Computed values

Calculations on rhombohedral Na3AuS2 (R32) with LDA yield a ΔH_f of -0.72 eV atom⁻¹.
With MACE-MPA-0 (machine-learned potential), we obtain for Y3Ni2Ag3 (P-62m) a ΔH_f of -0.37 eV atom⁻¹.
Calculations on In4As3Sb (R3m) with r2SCAN yield a ΔH_f of -0.34 eV atom⁻¹.
Calculations on orthorhombic SrPdF5 (Immm) with r2SCAN yield a ΔH_f of -2.65 eV atom⁻¹.
With PBEsol, we obtain for trigonal ordered Cs0.5K0.5GeSb (P3m1) a ΔH_f of -0.25 eV atom⁻¹.
With r2SCAN-L, we obtain for orthorhombic GeAsSe (Pnna) (remark: doubtful: it includes the strain energy of another functional's geometry) a ΔH_f of -0.19 eV atom⁻¹.
With PET-MAD-S 1.6 (machine-learned potential), we obtain for Hf2NbB4 (Immm) a ΔH_f of -0.88 eV atom⁻¹.
With LDA, we obtain for Na2AgRhCl6 (Fm-3m) (remark: doubtful: it includes the strain energy of another functional's geometry) a ΔH_f of -1.19 eV atom⁻¹.
With PBEsol, we obtain for C6H3I2NTe3 (P-1) (remark: doubtful: it includes the strain energy of another functional's geometry) a ΔH_f of 0.30 eV atom⁻¹.
Calculations on rhombohedral CdIn4P4Se (R3m) with PBEsol yield a ΔH_f of -0.26 eV atom⁻¹.
With LDA, we obtain for triclinic C30H36Br2N2O4 (P-1) a ΔH_f of -0.27 eV atom⁻¹.
With PBEsol, we obtain for orthorhombic Ge13C (Imm2) a ΔH_f of 0.16 eV atom⁻¹.
Calculations on tetragonal Cr7Al (I4/mmm) with SevenNet-0 (machine-learned potential) yield a ΔH_f of -0.07 eV atom⁻¹.
With OFR2, we obtain for cubic PtRh3Al4 (Im-3m) a ΔH_f of -1.02 eV atom⁻¹.
With r2SCAN, we obtain for tetragonal Ag3AlS4 (I-42m) a ΔH_f of -0.40 eV atom⁻¹.
Calculations on Ti3GaC (Pm-3m) with r2SCAN+SOC yield a ΔH_f of -0.74 eV atom⁻¹.
Calculations on monoclinic Re2MoTe6 (C2/m) with SCAN (remark: doubtful: it includes the strain energy of another functional's geometry) yield a ΔH_f of 0.03 eV atom⁻¹.
With r2SCAN, we obtain for PbAl2O4 (P21/m) a ΔH_f of -2.71 eV atom⁻¹.
Calculations on orthorhombic AuNCO (Cmcm) with rVV10 yield a ΔH_f of 0.32 eV atom⁻¹.
With PBEsol, we obtain for tetragonal Pb4Bi2O (I4/mmm) a ΔH_f of -0.24 eV atom⁻¹.
Calculations on Ni2SnCuIn2 (P3m1) with r2SCAN (remark: doubtful: it includes the strain energy of another functional's geometry) yield a ΔH_f of 0.07 eV atom⁻¹.
With BEEF-vdW, we obtain for monoclinic La3YAu4Si4 (C2/m) a ΔH_f of -0.78 eV atom⁻¹.
With r2SCAN, we obtain for cubic TiPtNiMg (F-43m) a ΔH_f of -0.65 eV atom⁻¹.
Calculations on Nb2WSi3C6 (P3m1) with HSE06 (remark: doubtful: it includes the strain energy of another functional's geometry) yield a ΔH_f of 0.04 eV atom⁻¹.
With RPA@r2SCAN, we obtain for hexagonal Ag6ZnGa (P-6m2) a ΔH_f of -0.03 eV atom⁻¹.
With AM05, we obtain for tetragonal ordered In0.8Ga0.2As (I-4) (remark: doubtful: it includes the strain energy of another functional's geometry) a ΔH_f of -0.23 eV atom⁻¹.
Calculations on tetragonal Ni3RhPt4 (I4/mmm) with PBEsol yield a ΔH_f of -0.06 eV atom⁻¹.
With PBEsol, we obtain for orthorhombic Sc2Co2Al (Immm) a ΔH_f of -0.48 eV atom⁻¹.
With LAK, we obtain for cubic NbCo2Ag (Fm-3m) a ΔH_f of 0.48 eV atom⁻¹.
Calculations on tetragonal ordered Si0.5Ge0.5 (I-4m2) with PET-MAD-S 1.6 (machine-learned potential) yield a ΔH_f of 0.44 eV atom⁻¹.
Calculations on tetragonal Co2PtTiSi2 (P-4m2) with PBEsol yield a ΔH_f of -0.31 eV atom⁻¹.
Calculations on orthorhombic ReFe2Si3 (Cmmm) with PET-OMat-S (machine-learned potential) yield a ΔH_f of -0.13 eV atom⁻¹.